First-principles data

Task: estimate the DFT (LDA) result for the (100) surface of MnNiCu2 [I4/mmm] (3.5 Å film) (remark: doubtful: it includes the strain energy of another functional's geometry).
Answer: specific surface energy 2.30 J/m^2

Q: What does DFT-HSE06 give for the (1 0 0) CaPdAuAg surface [I-4m2] (d_slab = 6.3 Å) (remark: doubtful: it includes the strain energy of another functional's geometry)?
A: The specific surface energy is 0.79 J/m^2.

Task: estimate the SOGGA result for the (11-20) MoRhCo₂ surface [P3m1] (d_slab = 5.3 Å) (remark: doubtful: it includes the strain energy of another functional's geometry).
Answer: specific surface energy 2.82 J/m^2

Q: What does DFT-r2SCAN give for the (1 0 0) CdHg₂Zn₂Se₅ surface [I-4m2] (d_slab = 8.3 Å)?
A: The specific surface energy is 0.28 J/m^2.

Task: estimate the HSEsol result for the (1 1 0) Nb₃W₄Mo surface [P4mm] (d_slab = 4.5 Å) (remark: doubtful: it includes the strain energy of another functional's geometry).
Answer: specific surface energy 3.30 J/m^2

Q: What does PET-OMat-S (machine-learned potential) give for the (1 1 0) K₂NiO₂ surface [I4/mmm] (d_slab = 5.5 Å)?
A: The specific surface energy is 0.21 J/m^2.

Q: What does DFT (LDA) give for the (100) surface of LaSb2 [P4/nmm] (13.6 Å film) (remark: doubtful: it includes the strain energy of another functional's geometry)?
A: The specific surface energy is 0.58 J/m^2.

Q: What does HSE12s give for the (100) surface of Zr6PtPd [I4/mmm] (11.7 Å film) (remark: doubtful: it includes the strain energy of another functional's geometry)?
A: The specific surface energy is 1.65 J/m^2.

Task: estimate the DFT-r2SCAN result for the (1 0 0) La₂Ni₂Zn surface [Immm] (d_slab = 6.5 Å).
Answer: specific surface energy 1.01 J/m^2

Q: What does PET-OMat-S (machine-learned potential) give for the (0 0 1) scheelite-type EuVO₄ surface (d_slab = 11.3 Å)?
A: The specific surface energy is 0.47 J/m^2.

Task: estimate the DFT-r2SCAN result for the (1 0 0) LiVF₆ surface [C2/m] (d_slab = 11.3 Å).
Answer: specific surface energy 0.13 J/m^2

Q: What does DFT-r2SCAN give for the (0 0 1) Ti₆CO₂ surface [Pnnm] (d_slab = 8.9 Å)?
A: The specific surface energy is 2.06 J/m^2.

Task: estimate the DFT-r2SCAN result for the (110) surface of CV2 [Pbcn] (7.1 Å film).
Answer: specific surface energy 3.29 J/m^2

Q: What does DFT-PBEsol give for the (11-20) surface of BaV2F6 [P-31m] (5.5 Å film) (remark: not the ground state)?
A: The specific surface energy is 0.55 J/m^2.

Q: What does DFT-PBEsol give for the (10-10) surface of Pd6Sb2P [P-62m] (18.0 Å film)?
A: The specific surface energy is 0.81 J/m^2.

Q: What does rMS-RPBEl give for the (10-11) FeRh₄Si₂ surface [R-3m] (d_slab = 10.4 Å) (remark: doubtful: it includes the strain energy of another functional's geometry)?
A: The specific surface energy is 2.19 J/m^2.